Simulation summary

Task: estimate the r2SCAN+rVV10 result for amorphous silicon zirconium boron oxynitride (Zr/(Si+Zr+B) = 0.23, B/(Si+Zr+B) = 0.21, N/(N+O) = 0.4) (remark: a learned potential made the glass).
Answer: harmonic heat capacity (500 K) 0.805 J/(g K) and harmonic heat capacity (600 K) 0.858 J/(g K)

Task: estimate the r2SCAN+rVV10 result for amorphous Al₀.₅₇Si₀.₃₆Mg₀.₀₇O₁.₆₄₅ (remark: a learned potential made the glass).
Answer: harmonic heat capacity (500 K) 1.00 J/(g K) and harmonic heat capacity (600 K) 1.06 J/(g K)

Q: What does r2SCAN+rVV10 give for amorphous Ta₀.₇₆Ba₀.₁₅Ge₀.₀₉O₂.₂₃ (remark: a learned potential made the glass)?
A: The harmonic heat capacity (100 K) is 0.137 J/(g K), the harmonic heat capacity (150 K) is 0.195 J/(g K), the harmonic heat capacity (200 K) is 0.240 J/(g K), the harmonic heat capacity (250 K) is 0.274 J/(g K), the harmonic heat capacity (300 K) is 0.300 J/(g K) and the harmonic heat capacity (400 K) is 0.334 J/(g K).

Task: estimate the r2SCAN+rVV10 result for amorphous As₀.₄₅Se₀.₃₈S₀.₁₇ (remark: a learned potential made the glass).
Answer: harmonic heat capacity (500 K) 0.352 J/(g K) and harmonic heat capacity (600 K) 0.354 J/(g K)

Task: estimate the r2SCAN+rVV10 result for amorphous Hf₀.₆₅Ti₀.₁₉La₀.₁₆O₁.₉₂ (remark: a learned potential made the glass).
Answer: harmonic heat capacity (500 K) 0.367 J/(g K) and harmonic heat capacity (600 K) 0.379 J/(g K)

Task: estimate the r2SCAN+rVV10 result for amorphous Nb₀.₆₃Si₀.₂₄La₀.₁₃O₂.₂₅ (remark: a learned potential made the glass).
Answer: harmonic heat capacity (100 K) 0.203 J/(g K), harmonic heat capacity (150 K) 0.302 J/(g K), harmonic heat capacity (200 K) 0.379 J/(g K), harmonic heat capacity (250 K) 0.438 J/(g K), harmonic heat capacity (300 K) 0.484 J/(g K) and harmonic heat capacity (400 K) 0.547 J/(g K)

Task: estimate the r2SCAN+rVV10 result for amorphous Ge₀.₁₇Te₀.₁₅Se₀.₆₈ (remark: a learned potential made the glass).
Answer: harmonic heat capacity (100 K) 0.209 J/(g K), harmonic heat capacity (150 K) 0.245 J/(g K), harmonic heat capacity (200 K) 0.263 J/(g K), harmonic heat capacity (250 K) 0.273 J/(g K), harmonic heat capacity (300 K) 0.279 J/(g K) and harmonic heat capacity (400 K) 0.285 J/(g K)

Q: What does r2SCAN+rVV10 give for amorphous Si₀.₀₇Sb₀.₃₂Te₀.₆₁ (remark: a learned potential made the glass)?
A: The harmonic heat capacity (500 K) is 0.208 J/(g K) and the harmonic heat capacity (600 K) is 0.208 J/(g K).

Q: What does r2SCAN+rVV10 give for amorphous Ti₀.₄₄La₀.₂₂Si₀.₂Hf₀.₁₄O₁.₈₉ (remark: a learned potential made the glass)?
A: The harmonic heat capacity (500 K) is 0.556 J/(g K) and the harmonic heat capacity (600 K) is 0.579 J/(g K).

Q: What does r2SCAN+rVV10 give for amorphous Y₀.₉Hf₀.₁O₁.₅₅ (remark: a learned potential made the glass)?
A: The harmonic heat capacity (500 K) is 0.476 J/(g K) and the harmonic heat capacity (600 K) is 0.488 J/(g K).

Q: What does r2SCAN+rVV10 give for amorphous Al₀.₄₆Pb₀.₂₃Ge₀.₁₆Zr₀.₁₅O₁.₅₄ (remark: a learned potential made the glass)?
A: The harmonic heat capacity (500 K) is 0.501 J/(g K) and the harmonic heat capacity (600 K) is 0.521 J/(g K).

Task: estimate the r2SCAN+rVV10 result for amorphous Si₀.₉Sr₀.₁O₁.₉ (remark: a learned potential made the glass).
Answer: harmonic heat capacity (500 K) 0.886 J/(g K) and harmonic heat capacity (600 K) 0.943 J/(g K)

Q: What does r2SCAN+rVV10 give for amorphous Al₀.₅₄La₀.₃₁Si₀.₁₅O₁.₅₇₅ (remark: a learned potential made the glass)?
A: The harmonic heat capacity (100 K) is 0.202 J/(g K), the harmonic heat capacity (150 K) is 0.306 J/(g K), the harmonic heat capacity (200 K) is 0.391 J/(g K), the harmonic heat capacity (250 K) is 0.458 J/(g K), the harmonic heat capacity (300 K) is 0.511 J/(g K) and the harmonic heat capacity (400 K) is 0.584 J/(g K).

Q: What does r2SCAN+rVV10 give for amorphous Zr₀.₅Al₀.₂₈Hf₀.₁₆Nb₀.₀₆O₁.₈₉ (remark: a learned potential made the glass)?
A: The harmonic heat capacity (500 K) is 0.540 J/(g K) and the harmonic heat capacity (600 K) is 0.561 J/(g K).

Q: What does r2SCAN+rVV10 give for amorphous Hf₀.₆₁Si₀.₃₉O₂ (remark: a learned potential made the glass)?
A: The harmonic heat capacity (100 K) is 0.137 J/(g K), the harmonic heat capacity (150 K) is 0.206 J/(g K), the harmonic heat capacity (200 K) is 0.262 J/(g K), the harmonic heat capacity (250 K) is 0.306 J/(g K), the harmonic heat capacity (300 K) is 0.340 J/(g K) and the harmonic heat capacity (400 K) is 0.388 J/(g K).

Task: estimate the r2SCAN+rVV10 result for amorphous Si57B43 at 2.171 g/cm³ (remark: a learned potential made the glass).
Answer: harmonic heat capacity (100 K) 0.289 J/(g K), harmonic heat capacity (150 K) 0.487 J/(g K), harmonic heat capacity (200 K) 0.645 J/(g K), harmonic heat capacity (250 K) 0.765 J/(g K), harmonic heat capacity (300 K) 0.855 J/(g K) and harmonic heat capacity (400 K) 0.974 J/(g K)